Relaxed structures from a DFT study of interstitial O near the interface of amorphous Al2O3 on β-Ga2O3(-201)

They can include metastable forms and reference structures, such as a clean host or a free molecule. Learned potentials proposed many of the starting structures, and made any amorphous part.

A periodic cell (Al48Ga60O163), relaxed in r2SCAN:
271
Lattice="10.5862 0 0 0.3246 10.5813 0 0 0 25.3893" pbc="T T T"
Al 0.458 9.936 0.03
Ga 5.968 8.681 0.129
Ga 3.677 6.657 0.218
Ga 9.877 2.255 0.347
Ga 7.827 0.143 0.42
Ga 1.688 4.235 0.446
O 3.378 4.855 0.822
O 5.447 6.94 0.787
O 7.604 9.075 1.038
O 0.983 2.67 1.088
O 0.396 5.515 1.074
O 4.763 9.95 1.106
O 9.591 0.468 1.18
O 3.881 1.908 1.24
O 6.205 4.017 1.161
O 8.386 6.132 1.165
O 6.651 1.431 1.266
O 2.609 7.691 1.285
O 10.488 8.491 1.311
O 1.849 10.428 1.313
O 8.812 3.385 1.409
Ga 6.458 5.881 2.021
Ga 4.343 3.758 2.084
Ga 2.079 1.598 2.229
Ga 1.04 7.184 2.246
Ga 8.691 8.023 2.187
Ga 3.214 9.273 2.168
Ga 5.071 0.787 2.419
Ga 7.272 2.894 2.483
Ga 9.383 4.944 2.479
Ga 10.844 10.109 2.63
O 4.942 5.304 3.128
O 2.767 3.206 3.16
O 7.123 7.356 3.156
O 3.32 0.381 3.298
O 5.507 2.52 3.333
O 9.897 6.714 3.26
O 7.668 4.633 3.359
O 2.077 6.026 3.422
O 4.292 8.184 3.416
O 1.493 8.83 3.407
O 0.632 1.074 3.485
O 9.261 9.443 3.456
O 6.459 10.25 3.51
O 8.329 1.76 3.597
O 10.525 3.925 3.566
Ga 3.788 6.492 3.952
Ga 5.991 8.53 4.018
Ga 10.013 2.26 4.147
Ga 1.664 4.353 4.064
Ga 7.797 0.096 4.159
Ga 9.759 6.885 5.132
Ga 3.2 0.519 5.155
Ga 5.385 2.644 5.191
Ga 7.565 4.769 5.208
Ga 1.387 8.954 5.249
O 4.902 0.956 5.718
O 7.081 3.08 5.749
O 9.272 5.207 5.723
O 0.861 7.273 5.732
O 3.075 9.429 5.75
O 4.231 3.84 5.932
O 1.501 4.484 5.926
O 6.415 5.97 5.934
O 3.675 6.604 5.858
O 8.61 8.061 5.942
O 5.869 8.711 5.9
O 7.69 0.26 5.998
O 2.064 1.716 5.95
O 9.876 2.388 5.993
O 10.795 10.17 5.971
Ga 4.86 5.387 6.93
Ga 1.912 6.228 6.947
Ga 4.112 8.351 6.939
Ga 0.51 1.133 6.98
Ga 8.113 2.025 7.013
Ga 2.682 3.25 6.962
Ga 10.298 4.137 6.977
Ga 7.061 7.492 6.959
Ga 9.24 9.59 6.987
Ga 6.263 10.482 6.979
O 9.322 0.775 8.002
O 6.548 1.449 8.009
O 0.924 2.893 7.985
O 8.74 3.569 8.005
O 3.12 5.017 7.974
O 0.367 5.646 7.994
O 5.294 7.128 7.973
O 2.548 7.769 7.952
O 7.47 9.235 7.997
O 4.726 9.889 7.983
O 1.552 0.057 8.201
O 3.72 2.185 8.189
O 5.905 4.331 8.189
O 8.099 6.423 8.202
O 10.3 8.503 8.177
Ga 5.393 2.665 8.75
Ga 3.245 0.501 8.759
Ga 7.59 4.761 8.792
Ga 9.798 6.84 8.771
Ga 1.398 8.951 8.756
Ga 0.788 3.032 9.845
Ga 2.993 5.147 9.841
Ga 5.198 7.264 9.842
Ga 9.214 0.891 9.864
Ga 7.387 9.363 9.869
O 9.122 9.742 10.344
O 0.324 1.338 10.395
O 2.492 3.466 10.387
O 4.683 5.595 10.416
O 6.893 7.687 10.422
O 3.137 0.631 10.614
O 8.046 2.099 10.622
O 5.267 2.808 10.617
O 10.212 4.211 10.628
O 1.845 6.328 10.649
O 9.7 6.961 10.631
O 4.051 8.445 10.639
O 1.297 9.069 10.611
O 6.225 10.572 10.641
O 7.481 4.89 10.65
Ga 6.419 1.606 11.533
Ga 1.401 0.267 11.6
Ga 2.48 7.864 11.647
Ga 3.502 2.425 11.667
Ga 8.66 3.638 11.689
Ga 5.678 4.577 11.726
Ga 0.273 5.74 11.661
Ga 7.913 6.567 11.659
Ga 10.132 8.703 11.654
Ga 4.675 9.992 11.671
O 1.967 1.812 12.63
O 10.827 10.234 12.635
O 4.654 1.193 12.706
O 6.898 3.439 12.742
O 4.108 3.973 12.659
O 6.317 6.114 12.686
O 8.633 7.979 12.698
O 2.925 9.602 12.667
O 8.243 10.406 12.663
O 9.724 2.534 12.828
O 1.294 4.674 12.849
O 9.132 5.349 12.759
O 0.72 7.515 12.769
O 3.447 6.837 12.949
O 5.722 8.899 12.879
O 7.261 1.061 13.106
Ga 9.352 0.844 13.401
Ga 0.813 3.004 13.391
Ga 2.948 5.151 13.469
Ga 5.126 7.268 13.475
Ga 7.425 9.015 13.552
Al 2.783 9.755 14.432
Al 4.642 1.244 14.513
Al 6.851 3.429 14.539
Al 9.12 5.505 14.58
Al 0.551 7.653 14.583
O 4.437 10.183 14.958
O 1.278 0.265 15.143
O 6.204 1.863 15.124
O 8.521 3.888 15.088
O 10.752 5.99 15.111
O 9.071 0.976 15.204
O 0.711 2.929 15.222
O 5.632 4.59 15.214
O 2.15 8.256 15.154
O 3.484 2.339 15.349
O 2.856 5.069 15.276
O 7.989 6.708 15.293
O 5.315 7.402 15.321
O 7.25 9.495 15.298
O 9.97 8.767 15.398
Al 6.417 6.107 15.945
Al 1.837 1.734 16.015
Al 7.279 0.709 16.126
Al 4.049 3.916 16.103
Al 9.627 2.753 16.22
Al 5.537 9.072 16.182
Al 10.483 10.362 16.199
Al 1.341 5.173 16.449
Al 8.456 8.32 16.475
Al 2.325 8.324 16.958
O 5.641 0.122 17.092
O 0.101 1.39 17.133
O 7.98 2.255 17.093
O 10.464 4.191 17.192
O 8.712 10.204 17.247
O 1.491 6.798 17.346
O 3.931 9.06 17.268
O 2.633 4.188 17.44
O 6.938 5.249 17.392
O 6.731 8.065 17.351
O 1.028 9.472 17.459
O 2.597 1.05 17.552
O 5.083 3.529 17.67
O 9.302 7.197 17.716
Al 4.08 0.153 17.929
Al 6.964 3.408 18.096
Al 1.072 0.442 18.295
Al 8.205 5.942 18.376
Al 3.798 4.121 18.729
Al 0.326 7.422 18.702
Al 7.78 0.546 18.825
Al 10.208 4.104 18.926
O 8.455 4.254 19.001
Al 6.611 8.27 19.125
O 6.607 1.917 19.175
O 10.696 5.746 19.563
O 2.087 7.902 19.635
O 4.351 0.447 19.679
O 4.166 5.564 19.669
O 7.47 6.805 19.731
O 4.908 8.342 19.721
O 7.532 9.634 19.711
O 9.132 0.689 19.896
O 0.457 2.871 19.863
O 10.288 8.586 19.929
O 1.158 0.172 19.962
O 3.478 2.942 20.008
Al 3.595 7.176 20.124
Al 5.201 2.068 20.288
Al 1.931 3.067 20.827
Al 4.4 9.714 20.806
Al 10.518 1.274 20.908
Al 1.218 9.104 20.859
Al 9.044 9.605 20.871
O 5.806 3.72 20.979
Al 5.021 5.298 21.347
Al 0.319 5.819 21.312
Al 7.978 6.494 21.404
O 1.657 4.657 21.677
O 9.233 5.237 21.845
O 4.078 6.861 21.81
O 2.902 9.424 21.777
O 8.635 8.032 21.932
O 10.591 10.239 21.926
O 5.386 1.474 21.985
O 1.566 1.821 21.961
O 0.894 7.323 22.009
O 6.399 6.237 22.085
O 5.534 9.315 22.093
O 9.489 2.209 22.241
O 8.135 10.551 22.322
Al 6.152 0.068 22.752
Al 5.602 3.135 22.771
O 4.284 4.408 22.776
Al 5.475 7.64 22.834
Al 8.886 3.734 22.902
Al 9.253 0.645 23.219
Al 2.642 4.756 23.177
O 7.189 3.702 23.498
Al 3.096 9.405 23.566
Al 1.734 1.715 23.684
Al 0.971 7.367 23.741
Al 8.619 8.286 23.682
O 6.91 7.959 23.999
O 3.051 0.527 24.108
O 2.057 3.402 24.157
O 2.185 6.128 24.222
O 9.858 7.036 24.246
O 4.26 8.153 24.196
O 1.519 8.948 24.268
O 0.233 1.024 24.363
O 5.269 2.416 24.416
O 9.752 4.141 24.413
O 9.406 9.724 24.407
O 6.197 10.495 24.508
O 8.256 1.668 24.68
Al 4.487 0.968 25.149
Al 6.819 2.878 25.152
Al 9.579 5.651 25.301

A periodic cell (Al48Ga60O163), relaxed in r2SCAN:
271
Lattice="10.5862 0 0 0.3246 10.5813 0 0 0 25.3893" pbc="T T T"
Al 0.459 9.939 0.03
Ga 5.968 8.683 0.127
Ga 3.678 6.66 0.218
Ga 9.879 2.256 0.348
Ga 7.827 0.145 0.419
Ga 1.69 4.237 0.448
O 3.379 4.858 0.824
O 5.448 6.942 0.785
O 7.604 9.077 1.037
O 0.985 2.672 1.089
O 0.397 5.517 1.074
O 4.764 9.953 1.106
O 9.591 0.47 1.18
O 3.883 1.912 1.241
O 6.207 4.02 1.162
O 8.388 6.134 1.163
O 6.653 1.433 1.267
O 2.61 7.693 1.285
O 10.488 8.492 1.31
O 1.849 10.43 1.316
O 8.813 3.386 1.407
Ga 6.459 5.881 2.018
Ga 4.343 3.76 2.086
Ga 2.079 1.6 2.232
Ga 1.04 7.186 2.247
Ga 8.693 8.023 2.184
Ga 3.215 9.275 2.167
Ga 5.072 0.79 2.42
Ga 7.273 2.894 2.483
Ga 9.385 4.944 2.477
Ga 10.844 10.111 2.631
O 4.944 5.306 3.127
O 2.767 3.208 3.163
O 7.125 7.356 3.153
O 3.32 0.383 3.299
O 5.508 2.522 3.335
O 9.898 6.713 3.259
O 7.671 4.633 3.358
O 2.075 6.027 3.425
O 4.292 8.184 3.413
O 1.491 8.83 3.408
O 0.631 1.075 3.489
O 9.261 9.444 3.454
O 6.46 10.252 3.51
O 8.331 1.762 3.599
O 10.525 3.925 3.569
Ga 3.788 6.492 3.95
Ga 5.992 8.531 4.01
Ga 1.664 4.354 4.07
Ga 7.799 0.098 4.157
Ga 10.014 2.262 4.154
Ga 9.759 6.88 5.131
Ga 3.197 0.521 5.157
Ga 5.383 2.644 5.194
Ga 7.567 4.763 5.206
Ga 1.385 8.954 5.25
O 4.9 0.954 5.718
O 9.271 5.204 5.728
O 0.856 7.276 5.739
O 3.077 9.425 5.742
O 7.081 3.077 5.752
O 4.223 3.838 5.928
O 1.496 4.484 5.933
O 6.415 5.959 5.936
O 3.673 6.599 5.856
O 8.613 8.059 5.938
O 5.871 8.705 5.892
O 7.693 0.259 5.997
O 2.062 1.718 5.956
O 9.873 2.39 6.001
O 10.793 10.169 5.975
Ga 4.855 5.377 6.929
Ga 1.906 6.223 6.949
Ga 7.06 7.489 6.946
Ga 4.11 8.343 6.931
Ga 0.508 1.133 6.989
Ga 8.113 2.025 7.019
Ga 2.683 3.248 6.972
Ga 10.294 4.138 6.99
Ga 9.239 9.589 6.986
Ga 6.266 10.479 6.971
O 2.544 7.762 7.946
O 9.323 0.781 8.011
O 6.555 1.439 8.008
O 0.919 2.896 7.998
O 8.732 3.574 8.02
O 3.11 5.01 7.979
O 0.357 5.653 8.002
O 5.29 7.114 7.962
O 7.474 9.229 7.987
O 4.735 9.876 7.975
O 1.571 0.038 8.171
O 3.729 2.18 8.193
O 5.889 4.313 8.193
O 8.094 6.429 8.196
O 10.282 8.52 8.207
Ga 3.253 0.492 8.743
Ga 1.401 8.948 8.75
Ga 5.407 2.639 8.783
Ga 7.565 4.775 8.773
Ga 9.788 6.845 8.781
Ga 2.973 5.13 9.849
Ga 5.184 7.241 9.827
Ga 9.229 0.91 9.877
Ga 0.796 3.013 9.866
Ga 7.375 9.368 9.851
O 0.393 1.271 10.327
O 2.498 3.441 10.398
O 4.667 5.577 10.415
O 6.871 7.689 10.408
O 9.069 9.807 10.417
O 3.16 0.608 10.601
O 5.301 2.762 10.639
O 7.442 4.927 10.642
O 9.674 6.978 10.64
O 4.021 8.421 10.601
O 1.29 9.051 10.604
O 6.228 10.571 10.627
O 8.07 2.115 10.662
O 10.212 4.201 10.655
O 1.821 6.3 10.665
Ga 1.405 0.231 11.612
Ga 3.579 2.389 11.633
Ga 8.587 3.728 11.579
Ga 2.47 7.839 11.639
Ga 10.109 8.669 11.618
Ga 4.668 9.965 11.605
Ga 6.504 1.536 11.68
Ga 5.657 4.547 11.717
Ga 0.244 5.742 11.718
Ga 7.866 6.673 11.729
O 10.137 2.006 12.58
O 8.523 8.219 12.647
O 4.785 1.159 12.709
O 2.118 1.733 12.66
O 6.826 3.325 12.725
O 4.098 3.954 12.656
O 6.299 6.084 12.701
O 2.911 9.578 12.651
O 10.809 10.095 12.661
O 9.083 5.555 12.783
O 0.7 7.466 12.769
O 5.671 8.901 12.835
O 7.56 0.441 12.864
O 1.295 4.624 12.852
O 3.456 6.834 12.945
O 9.376 3.125 13.172
Ga 9.282 0.616 13.438
Ga 0.966 2.932 13.433
Ga 7.338 9.355 13.418
Ga 2.948 5.149 13.453
Ga 5.139 7.272 13.485
Al 2.784 9.748 14.419
Al 4.66 1.225 14.51
Al 6.858 3.41 14.528
Al 9.11 5.538 14.606
Al 0.554 7.654 14.579
O 4.44 10.168 14.939
O 6.286 1.783 15.008
O 1.29 0.258 15.146
O 10.757 5.993 15.122
O 2.154 8.251 15.147
O 9.084 0.991 15.207
O 0.73 2.91 15.234
O 8.449 3.975 15.193
O 5.629 4.556 15.211
O 2.853 5.053 15.262
O 7.985 6.727 15.327
O 5.311 7.388 15.327
O 7.247 9.512 15.259
O 3.51 2.319 15.357
O 9.977 8.779 15.385
Al 6.415 6.083 15.934
Al 1.847 1.713 16.035
Al 7.283 0.687 16.123
Al 4.046 3.91 16.1
Al 9.623 2.761 16.222
Al 5.547 9.07 16.17
Al 10.474 10.358 16.227
Al 1.348 5.177 16.447
Al 8.442 8.303 16.426
Al 2.333 8.325 16.952
O 5.635 0.146 17.067
O 0.102 1.383 17.143
O 7.97 2.241 17.093
O 10.482 4.183 17.19
O 8.719 10.202 17.238
O 1.5 6.8 17.345
O 6.735 8.102 17.346
O 3.938 9.065 17.261
O 2.645 4.193 17.435
O 6.895 5.27 17.417
O 1.031 9.466 17.466
O 2.599 1.046 17.566
O 5.084 3.511 17.665
O 9.303 7.201 17.703
Al 4.088 0.153 17.929
Al 6.961 3.413 18.093
Al 1.072 0.438 18.306
Al 8.196 5.956 18.364
Al 3.808 4.122 18.727
Al 0.323 7.431 18.692
Al 7.792 0.561 18.819
Al 10.213 4.113 18.922
O 8.459 4.264 18.977
Al 6.621 8.287 19.118
O 6.615 1.926 19.18
O 10.702 5.753 19.558
O 2.095 7.907 19.637
O 4.361 0.45 19.677
O 4.173 5.567 19.666
O 7.478 6.821 19.727
O 4.915 8.35 19.717
O 7.539 9.651 19.708
O 9.146 0.698 19.888
O 0.46 2.88 19.864
O 10.292 8.592 19.927
O 1.167 0.174 19.972
O 3.482 2.946 20.007
Al 3.604 7.18 20.117
Al 5.206 2.072 20.289
Al 1.934 3.075 20.826
Al 4.404 9.718 20.805
Al 10.525 1.281 20.911
Al 1.223 9.102 20.861
Al 9.048 9.615 20.867
O 5.81 3.724 20.98
Al 5.026 5.303 21.345
Al 0.324 5.828 21.307
Al 7.983 6.504 21.398
O 1.661 4.665 21.677
O 9.237 5.245 21.839
O 4.084 6.866 21.805
O 2.908 9.429 21.78
O 8.638 8.041 21.93
O 10.592 10.245 21.927
O 5.386 1.479 21.986
O 1.569 1.83 21.962
O 0.897 7.332 22.008
O 6.405 6.243 22.08
O 5.539 9.32 22.091
O 9.492 2.215 22.241
O 8.137 10.561 22.319
Al 6.154 0.073 22.751
Al 5.605 3.141 22.771
O 4.287 4.415 22.776
Al 5.479 7.645 22.831
Al 8.889 3.742 22.899
Al 9.255 0.651 23.218
Al 2.645 4.761 23.178
O 7.193 3.707 23.498
Al 3.1 9.411 23.567
Al 1.736 1.72 23.685
Al 0.975 7.372 23.741
Al 8.622 8.29 23.68
O 6.913 7.963 23.998
O 3.054 0.533 24.11
O 2.059 3.408 24.158
O 2.189 6.135 24.221
O 9.862 7.041 24.245
O 4.265 8.158 24.195
O 1.522 8.954 24.269
O 0.235 1.028 24.363
O 5.272 2.421 24.417
O 9.755 4.147 24.41
O 9.408 9.729 24.406
O 6.2 10.5 24.508
O 8.258 1.672 24.681
Al 4.491 0.974 25.15
Al 6.824 2.883 25.152
Al 9.582 5.656 25.299

A periodic cell (Al48Ga60O163, charge +1, net moment 1 μB), relaxed in r2SCAN:
271
Lattice="10.5862 0 0 0.3246 10.5813 0 0 0 25.3893" pbc="T T T"
Al 0.473 9.937 0.034
Ga 5.974 8.681 0.127
Ga 3.685 6.656 0.224
Ga 7.832 0.144 0.42
Ga 9.884 2.256 0.352
Ga 1.697 4.236 0.448
O 3.384 4.856 0.831
O 5.452 6.94 0.789
O 7.609 9.076 1.04
O 0.988 2.674 1.092
O 0.407 5.515 1.079
O 4.77 9.953 1.102
O 9.593 0.471 1.185
O 3.887 1.913 1.234
O 6.207 4.019 1.157
O 8.392 6.13 1.159
O 6.653 1.433 1.26
O 2.611 7.692 1.282
O 10.489 8.491 1.311
O 1.852 10.43 1.314
O 8.807 3.384 1.404
Ga 6.456 5.877 2.018
Ga 4.343 3.756 2.083
Ga 2.078 1.597 2.228
Ga 1.038 7.184 2.24
Ga 8.691 8.019 2.183
Ga 3.215 9.275 2.158
Ga 5.068 0.788 2.412
Ga 7.268 2.892 2.477
Ga 9.375 4.943 2.475
Ga 10.838 10.108 2.629
O 4.94 5.303 3.132
O 2.765 3.203 3.167
O 7.122 7.353 3.156
O 3.314 0.383 3.289
O 5.502 2.522 3.327
O 9.888 6.709 3.256
O 7.66 4.632 3.355
O 2.065 6.029 3.423
O 4.282 8.188 3.412
O 1.483 8.829 3.404
O 0.626 1.07 3.491
O 9.258 9.437 3.462
O 6.451 10.254 3.507
O 8.317 1.762 3.601
O 10.51 3.925 3.569
Ga 3.779 6.494 3.939
Ga 5.984 8.531 4
Ga 7.79 0.095 4.149
Ga 10.003 2.258 4.143
Ga 1.651 4.354 4.052
Ga 3.17 0.527 5.139
Ga 9.733 6.879 5.12
Ga 5.358 2.648 5.177
Ga 7.538 4.766 5.197
Ga 1.355 8.961 5.237
O 4.87 0.964 5.714
O 9.237 5.209 5.733
O 0.822 7.287 5.739
O 3.037 9.443 5.746
O 7.048 3.085 5.759
O 3.645 6.613 5.849
O 2.027 1.717 5.939
O 4.206 3.843 5.929
O 1.466 4.493 5.917
O 6.387 5.961 5.933
O 8.589 8.045 5.947
O 5.846 8.713 5.883
O 7.666 0.255 5.992
O 9.839 2.389 5.993
O 10.762 10.167 5.979
Ga 2.646 3.256 6.934
Ga 4.827 5.389 6.92
Ga 1.875 6.238 6.929
Ga 7.033 7.48 6.942
Ga 4.074 8.353 6.907
Ga 6.232 10.473 6.95
Ga 0.476 1.135 6.969
Ga 8.083 2.02 6.998
Ga 10.26 4.144 6.973
Ga 9.209 9.582 6.977
O 5.258 7.138 7.944
O 9.279 0.78 8.01
O 6.527 1.433 8.006
O 0.887 2.9 7.963
O 8.713 3.555 8.038
O 3.074 5.027 7.951
O 0.333 5.655 8.003
O 2.507 7.777 7.954
O 7.439 9.212 7.971
O 4.693 9.883 7.964
O 1.501 0.068 8.209
O 3.672 2.185 8.166
O 5.864 4.334 8.206
O 8.053 6.409 8.233
O 10.236 8.524 8.226
Ga 3.208 0.497 8.728
Ga 5.353 2.647 8.709
Ga 7.55 4.745 8.811
Ga 9.755 6.841 8.785
Ga 1.355 8.959 8.761
Ga 0.758 3.052 9.806
Ga 2.893 5.186 9.799
Ga 5.12 7.313 9.79
Ga 7.336 9.316 9.819
Ga 9.142 0.936 9.856
O 4.594 5.642 10.334
O 0.247 1.394 10.407
O 2.445 3.493 10.356
O 6.821 7.658 10.413
O 8.984 9.837 10.422
O 6.118 10.502 10.533
O 3.067 0.646 10.589
O 5.231 2.745 10.575
O 10.22 4.29 10.585
O 3.95 8.463 10.594
O 1.212 9.117 10.625
O 7.998 2.139 10.719
O 7.423 4.826 10.72
O 1.784 6.376 10.65
O 9.623 7.013 10.655
Ga 6.389 1.413 11.498
Ga 1.301 0.298 11.608
Ga 3.479 2.405 11.58
Ga 8.767 3.701 11.623
Ga 5.564 4.621 11.556
Ga 4.576 9.974 11.618
Ga 0.244 5.82 11.683
Ga 7.853 6.644 11.725
Ga 2.416 7.902 11.658
Ga 10.044 8.764 11.657
O 4.017 4.016 12.537
O 4.677 1.133 12.643
O 1.968 1.821 12.613
O 10.654 10.318 12.622
O 6.263 6.048 12.662
O 8.487 8.196 12.666
O 2.839 9.635 12.657
O 7.449 0.479 12.808
O 9.735 2.598 12.83
O 6.235 3.158 12.803
O 9.139 5.472 12.764
O 0.666 7.584 12.78
O 5.651 8.911 12.823
O 1.258 4.71 12.858
O 3.437 6.876 12.935
Ga 9.156 0.931 13.345
O 7.417 3.455 13.325
Ga 0.839 3.016 13.399
Ga 7.326 9.378 13.415
Ga 2.924 5.191 13.453
Ga 5.141 7.269 13.471
Al 2.805 9.786 14.428
Al 4.698 1.251 14.453
Al 9.215 5.585 14.592
Al 0.585 7.721 14.599
O 4.463 10.198 14.925
O 6.301 1.701 15.013
O 1.318 0.309 15.145
O 0.259 6.056 15.122
O 9.064 1.004 15.18
O 0.842 2.959 15.233
O 8.811 4.001 15.209
O 2.181 8.298 15.159
O 3.594 2.358 15.338
Al 7.132 3.287 15.262
O 2.949 5.09 15.258
O 8.039 6.714 15.325
O 5.339 7.385 15.313
O 7.272 9.482 15.267
O 5.779 4.517 15.365
O 9.992 8.806 15.419
Al 1.963 1.75 15.981
Al 6.465 6.141 16.006
Al 7.255 0.622 16.13
Al 4.131 3.937 16.126
Al 9.826 2.866 16.242
Al 5.551 9.068 16.17
Al 10.492 10.427 16.18
Al 8.482 8.264 16.409
Al 1.45 5.232 16.463
O 7.805 2.505 16.84
Al 2.338 8.38 16.968
O 5.649 0.107 17.086
O 0.064 1.443 17.153
O 10.628 4.231 17.244
O 6.759 8.053 17.332
O 3.952 9.084 17.256
O 8.705 10.31 17.28
O 2.746 4.238 17.426
O 1.546 6.84 17.363
O 1.045 9.538 17.445
O 2.616 1.088 17.55
O 6.978 5.289 17.466
O 5.145 3.501 17.746
O 9.35 7.213 17.714
Al 4.096 0.162 17.926
Al 6.989 3.451 18.188
Al 1.073 0.5 18.3
Al 8.296 5.943 18.407
Al 0.37 7.434 18.724
Al 3.849 4.125 18.763
Al 7.805 0.457 18.905
Al 10.298 4.116 18.958
O 8.541 4.228 18.985
Al 6.641 8.229 19.125
O 6.711 1.888 19.163
O 10.727 5.765 19.585
O 2.12 7.918 19.639
O 4.402 0.451 19.667
O 4.2 5.576 19.68
O 7.527 6.788 19.748
O 4.939 8.338 19.713
O 7.563 9.574 19.752
O 9.174 0.663 19.925
O 0.513 2.857 19.872
O 10.326 8.588 19.945
O 1.196 0.183 19.96
O 3.514 2.935 20.021
Al 3.621 7.184 20.138
Al 5.258 2.061 20.267
Al 4.445 9.717 20.803
Al 10.559 1.264 20.933
Al 1.976 3.056 20.854
O 5.857 3.723 20.936
Al 1.263 9.116 20.866
Al 9.093 9.574 20.92
Al 5.058 5.301 21.344
Al 0.353 5.822 21.339
Al 8.015 6.488 21.429
O 1.689 4.653 21.686
O 4.11 6.861 21.819
O 2.945 9.43 21.773
O 9.268 5.228 21.852
O 10.638 10.23 21.947
O 5.445 1.473 21.963
O 1.594 1.811 21.979
O 0.936 7.324 22.02
O 8.681 8.018 21.959
O 6.429 6.236 22.09
O 5.575 9.313 22.087
O 9.521 2.202 22.245
O 8.173 10.541 22.328
O 4.314 4.387 22.746
Al 6.188 0.064 22.755
Al 5.639 3.127 22.757
Al 5.503 7.642 22.84
Al 8.917 3.725 22.908
Al 9.281 0.643 23.234
Al 2.681 4.754 23.184
O 7.215 3.702 23.488
Al 3.121 9.412 23.568
Al 1.756 1.716 23.703
Al 8.645 8.277 23.709
Al 1.003 7.369 23.753
O 6.934 7.955 24.007
O 3.075 0.53 24.11
O 2.086 3.404 24.164
O 2.223 6.13 24.224
O 4.288 8.165 24.197
O 9.89 7.03 24.255
O 1.544 8.953 24.273
O 0.251 1.025 24.373
O 5.292 2.415 24.401
O 9.776 4.133 24.421
O 9.428 9.723 24.416
O 6.22 10.496 24.508
O 8.271 1.667 24.677
Al 4.51 0.974 25.147
Al 6.835 2.883 25.149
Al 9.595 5.646 25.305
